Compound	Case	Functional	Remark	Result
Pca2_1 Hf₀.₅Zr₀.₅O₂:Nb with 12.5% Nb and 3.12% charge-compensating vacancies, both on the cation sublattice	unstressed, one Zr₁₄Hf₁₃Nb₄O₆₄ SQS, uniform polarization inversion, SA-type oxygen displacement across the cation planes, Pbcm structure on the path	DFT (PBEsol)	not checked against measurements	activation barrier for ferroelectric switching 148.6 meV per formula unit; energy of the switched state relative to the initial state, with the dopant sites unchanged 1.7 meV per formula unit; spontaneous polarisation along c, taken as half the switched charge 66.7 μC/cm²
Pca2₁ HfO₂ with 3.12% Sr on cation sites, compensated by vacancies on 1.56% of O sites	(111)-oriented film at +1% epitaxial strain, biaxial, one Hf₃₁SrO₆₃ special quasirandom structure, uniform switching through the Pbcm phase, oxygen ions passing through the cation planes	r²SCAN+rVV10	not checked against measurements	activation barrier for ferroelectric switching 165.4 meV per formula unit; energy of the switched state relative to the initial state, with the dopant sites unchanged 0.1 meV per formula unit; spontaneous polarisation along c, taken as half the switched charge 67.4 μC/cm²; projection of the spontaneous electric polarisation onto the film normal 38.8 μC/cm²
polar orthorhombic (Pca21) ZrO2 with Ce on 6.25% of the cation sites	(001) film at +1% biaxial strain, one quasi-random Zr30Ce2O64 cell, uniform polarization reversal with oxygen crossing the cation planes, through Pbcm	DFT-LDA	not checked against measurements	activation barrier for ferroelectric switching 131.1 meV per formula unit; energy of the switched state relative to the initial state, with the dopant sites unchanged -0.1 meV per formula unit; spontaneous polarisation along c, taken as half the switched charge 68.7 μC/cm²
wz-AlN with a cation-site Lu concentration of 16.7%	(0001) film under -1% biaxial strain, one quasirandom Al₄₀Lu₈N₄₈ supercell, lowest of the unconstrained polarization-reversal paths found, 48 f.u. reversed	DFT-LDA	not checked against measurements	activation barrier for ferroelectric switching 78.6 meV per formula unit
HfO₂, polar orthorhombic phase (Pca21)	(001) film at +1% in-plane biaxial strain, single-domain switching via the tetragonal structure	DFT-LDA	not checked against measurements	activation barrier for ferroelectric switching 84.5 meV per formula unit; spontaneous polarisation along c, taken as half the switched charge 53.9 μC/cm²
polar Pca2₁ phase of ZrO₂ with 6.25 cat.% Ti	(111) film under +3% biaxial strain, one quasirandom Zr₃₀Ti₂O₆₄ supercell, lowest of the unconstrained polarization-reversal paths found, 32 f.u. reversed	r²SCAN+rVV10	not checked against measurements; the polar phase is strongly distorted	activation barrier for ferroelectric switching 1.3 meV per formula unit
Pca2₁ ZrO₂ with 6.25% Y on cation sites, compensated by vacancies on 1.56% of O sites	(111)-oriented film at -1% epitaxial strain, biaxial, one Zr₃₀Y₂O₆₃ special quasirandom structure, uniform switching through the Pbcm phase, oxygen ions passing through the cation planes	DFT-LDA	not checked against measurements	activation barrier for ferroelectric switching 129.8 meV per formula unit; energy of the switched state relative to the initial state, with the dopant sites unchanged 4.8 meV per formula unit; spontaneous polarisation along c, taken as half the switched charge 66.2 μC/cm²
Pca2₁ Hf₀.₅Zr₀.₅O₂ with 6.25% Sc on cation sites, compensated by vacancies on 1.56% of O sites	(111) film, +2% biaxial strain, Hf₁₅Zr₁₅Sc₂O₆₃ SQS cell, homogeneous polarization switching with polar and spacer layers interchanged	r²SCAN+rVV10	not checked against measurements	activation barrier for ferroelectric switching 32.8 meV per formula unit; energy of the switched state relative to the initial state, with the dopant sites unchanged 4.5 meV per formula unit; spontaneous polarisation along c, taken as half the switched charge 44.3 μC/cm²; projection of the spontaneous electric polarisation onto the film normal 25.1 μC/cm²
Pca2₁ ZrO₂ with 6.25% Al on cation sites, compensated by vacancies on 1.56% of O sites	(001) film under +1% biaxial strain, one quasirandom Zr₃₀Al₂O₆₃ supercell, lowest of the unconstrained polarization-reversal paths found, 32 f.u. reversed	r²SCAN+rVV10	not checked against measurements; the path passes a structure below both polar states	activation barrier for ferroelectric switching 16.7 meV per formula unit
Pca2₁ ZrO₂ with 9.38% Ba on cation sites, compensated by vacancies on 4.69% of O sites	unstressed, one Zr₂₉Ba₃O₆₁ SQS, uniform polarization inversion, SA-type oxygen displacement across the cation planes, Pbcm structure on the path	DFT (r2SCAN)	not checked against measurements; the polar phase is strongly distorted; includes an atom's hop to another site	activation barrier for ferroelectric switching 98.8 meV per formula unit; energy of the switched state relative to the initial state, with the dopant sites unchanged -19.8 meV per formula unit; spontaneous polarisation along c, taken as half the switched charge 67.6 μC/cm²
Pca2₁ Hf₀.₅Zr₀.₅O₂ with 3.12% Ca on cation sites, compensated by vacancies on 1.56% of O sites	unstressed, one Zr₁₆Hf₁₅CaO₆₃ SQS, uniform polarization inversion, SA-type oxygen displacement across the cation planes, Pbcm structure on the path	DFT-LDA	not checked against measurements	activation barrier for ferroelectric switching 149.7 meV per formula unit; energy of the switched state relative to the initial state, with the dopant sites unchanged 0.6 meV per formula unit; spontaneous polarisation along c, taken as half the switched charge 65.8 μC/cm²
Sc-doped wurtzite AlN with Sc on 41.7% of cation sites, filling adjacent (0001) planes one after another	stress-free conditions, Al₂₈Sc₂₀N₄₈ computational cell, concerted polarization reversal of the whole cell via the layered hexagonal geometry	DFT (PBEsol)	not checked against measurements	activation barrier for ferroelectric switching 35.1 meV per formula unit; energy of the switched state relative to the initial state, with the dopant sites unchanged -6.7 meV per formula unit
wurtzite Ga0.75Sc0.25N with Y on 4.17% of the cation sites	stress-free, one quasi-random Ga34Sc12Y2N48 cell, uniform polarization reversal through the layered hexagonal structure	DFT-LDA	not checked against measurements	activation barrier for ferroelectric switching 224.7 meV per formula unit; energy of the switched state relative to the initial state, with the dopant sites unchanged 4.0 meV per formula unit
polar orthorhombic (Pca21) ZrO2 with Dy on 6.25% of the cation sites and compensating vacancies on 1.56% of the O sites	stress-free, one quasi-random Zr30Dy2O63 cell, uniform polarization reversal with oxygen crossing the cation planes, through Pbcm	DFT (PBEsol)	not checked against measurements	activation barrier for ferroelectric switching 134.9 meV per formula unit; energy of the switched state relative to the initial state, with the dopant sites unchanged 2.5 meV per formula unit; spontaneous polarisation along c, taken as half the switched charge 66.3 μC/cm²
orthorhombic Pca2₁ HfO₂ with Zr on 50% of cation sites, the dopants ordered in consecutive neighbouring cation planes perpendicular to the polar phase's b axis	mechanically free, Hf₁₆Zr₁₆O₆₄ cell, homogeneous polarization reversal along the pathway through the tetragonal polymorph	DFT (PBEsol)	not checked against measurements	activation barrier for ferroelectric switching 59.6 meV per formula unit; energy of the switched state relative to the initial state, with the dopant sites unchanged 0.0 meV per formula unit; spontaneous polarisation along c, taken as half the switched charge 54.3 μC/cm²
wz-Al₀.₆₇Sc₀.₃₃N with a cation-site Y concentration of 12.5%	zero stress, single Al₂₆Sc₁₆Y₆N₄₈ SQS, lowest-energy unconstrained switching path found, 48 f.u. reversed	DFT-LDA	not checked against measurements	activation barrier for ferroelectric switching 44.5 meV per formula unit
wz-Al₀.₆₇Sc₀.₃₃N with a cation-site Ga concentration of 8.33%	(0001) film under 0% biaxial strain, one quasirandom Al₂₈Sc₁₆Ga₄N₄₈ supercell, lowest of the unconstrained polarization-reversal paths found, 48 f.u. reversed	DFT (PBEsol)	not checked against measurements	activation barrier for ferroelectric switching 65.0 meV per formula unit
wz-AlN with a cation-site In concentration of 33.3%	film orientation (0001), biaxial strain -3%, one Al₃₂In₁₆N₄₈ SQS, switching path: uniform, via layered hexagonal	DFT (PBEsol)	not checked against measurements	activation barrier for ferroelectric switching 658.4 meV per formula unit; energy of the switched state relative to the initial state, with the dopant sites unchanged -0.2 meV per formula unit; spontaneous polarisation along c, taken as half the switched charge 139.8 μC/cm²
polar orthorhombic (Pca21) Hf0.5Zr0.5O2 with Ti on 6.25% of the cation sites	stress-free, one quasi-random Hf15Zr15Ti2O64 cell, lowest unconstrained path found for polarization reversal in 32 formula units	HSE06 on r²SCAN+rVV10 geometries	not checked against measurements	activation barrier for ferroelectric switching 45.5 meV per formula unit
polar Pca2₁ phase of ZrO₂ with 6.25 cat.% Ge	(111) film, 0% biaxial strain, Zr₃₀Ge₂O₆₄ SQS cell, homogeneous polarization switching with polar and spacer layers interchanged	HSE06 on r²SCAN+rVV10 geometries	not checked against measurements	activation barrier for ferroelectric switching 16.4 meV per formula unit
polar Pca2₁ phase of Hf₀.₅Zr₀.₅O₂ with 6.25 cat.% Lu and 6.25 cat.% Ta	zero stress, single Hf₁₄Zr₁₄Lu₂Ta₂O₆₄ SQS, lowest-energy unconstrained switching path found, 32 f.u. reversed	DFT (r2SCAN)	not checked against measurements; its saddle is one of uniform reversal	activation barrier for ferroelectric switching 51.7 meV per formula unit
wz-ZnO with a cation-site Ca concentration of 4.17%	fully relaxed, one Zn₄₆Ca₂O₄₈ SQS, uniform switching through the layered hexagonal (P6_3/mmc) structure	r²SCAN+rVV10	not checked against measurements	activation barrier for ferroelectric switching 100.3 meV per formula unit; energy of the switched state relative to the initial state, with the dopant sites unchanged 0.0 meV per formula unit; spontaneous polarisation along c, taken as half the switched charge 83.5 μC/cm²
Nb- and N-doped o-HfO₂ (Pca2₁), Nb on 6.25% of cation sites and N on 3.12% of anion sites	zero stress, single Hf₃₀Nb₂O₆₂N₂ SQS, lowest-energy unconstrained switching path found, 32 f.u. reversed	HSE06 on r²SCAN+rVV10 geometries	not checked against measurements	activation barrier for ferroelectric switching 72.6 meV per formula unit
wz-GaN with a cation-site La concentration of 16.7%	(0001) film under -1% biaxial strain, one quasirandom Ga₄₀La₈N₄₈ supercell, lowest of the unconstrained polarization-reversal paths found, 48 f.u. reversed	DFT (r2SCAN)	not checked against measurements	activation barrier for ferroelectric switching 71.7 meV per formula unit
wurtzite GaN with Sc on 8.33% of the cation sites	(0001) film at -3% biaxial strain, one quasi-random Ga44Sc4N48 cell, uniform polarization reversal through the layered hexagonal structure	r²SCAN+rVV10	not checked against measurements	activation barrier for ferroelectric switching 658.1 meV per formula unit; energy of the switched state relative to the initial state, with the dopant sites unchanged -0.1 meV per formula unit
polar orthorhombic (Pca21) HfO2 with Ti on 6.25% of the cation sites	(001) film at -1% biaxial strain, one quasi-random Hf30Ti2O64 cell, lowest unconstrained path found for polarization reversal in 32 formula units	HSE06 on r²SCAN+rVV10 geometries	not checked against measurements	activation barrier for ferroelectric switching 35.1 meV per formula unit
polar Pca2₁ phase of HfO₂ with 6.25 cat.% Al and 6.25 cat.% Nb	zero stress, single Hf₂₈Al₂Nb₂O₆₄ SQS cell, homogeneous polarization switching with polar and spacer layers interchanged	DFT (r2SCAN)	not checked against measurements	activation barrier for ferroelectric switching 27.9 meV per formula unit; energy of the switched state relative to the initial state, with the dopant sites unchanged 9.3 meV per formula unit; spontaneous polarisation along c, taken as half the switched charge 45.9 μC/cm²
wz-AlN with a cation-site B concentration of 4.17%	film orientation (0001), biaxial strain +1%, one Al₄₆B₂N₄₈ SQS, switching path: uniform, via layered hexagonal	DFT (r2SCAN)	not checked against measurements	activation barrier for ferroelectric switching 362.4 meV per formula unit; energy of the switched state relative to the initial state, with the dopant sites unchanged 0.0 meV per formula unit
polar orthorhombic (Pca21) ZrO2 with Gd on 6.25% of the cation sites and compensating vacancies on 1.56% of the O sites	(001) film at +3% biaxial strain, one quasi-random Zr30Gd2O63 cell, uniform polarization reversal through the tetragonal structure	r²SCAN+rVV10	not checked against measurements; the path passes a structure below both polar states; the tetragonal structure is no minimum here, so the path may pass by others	activation barrier for ferroelectric switching 13.7 meV per formula unit
polar orthorhombic (space group No. 29) HfO₂ co-substituted with La (3.12% of cation sites) and Sc (3.12% of cation sites) plus compensating O-site vacancies (1.56% of O sites)	unstressed, one Hf₃₀LaScO₆₃ SQS, uniform polarization inversion, SA-type oxygen displacement across the cation planes, Pbcm structure on the path	DFT (r2SCAN)	not checked against measurements	activation barrier for ferroelectric switching 167.6 meV per formula unit; energy of the switched state relative to the initial state, with the dopant sites unchanged -2.4 meV per formula unit; spontaneous polarisation along c, taken as half the switched charge 67.7 μC/cm²
polar Pca2₁ phase of Hf₀.₅Zr₀.₅O₂ with 6.25 cat.% Ce	(111)-oriented film at +1% epitaxial strain, biaxial, one Hf₁₅Zr₁₅Ce₂O₆₄ special quasirandom structure, uniform switching through the Pbcm phase, oxygen ions passing through the cation planes	DFT (PBEsol)	not checked against measurements	activation barrier for ferroelectric switching 157.3 meV per formula unit; energy of the switched state relative to the initial state, with the dopant sites unchanged -3.0 meV per formula unit; spontaneous polarisation along c, taken as half the switched charge 70.0 μC/cm²
polar Pca2₁ phase of ZrO₂ with 3.12 cat.% Y and 3.12 cat.% Nb	zero stress, single Zr₃₀YNbO₆₄ SQS, lowest-energy unconstrained switching path found, 32 f.u. reversed	HSE06 on r²SCAN+rVV10 geometries	not checked against measurements	activation barrier for ferroelectric switching 31.7 meV per formula unit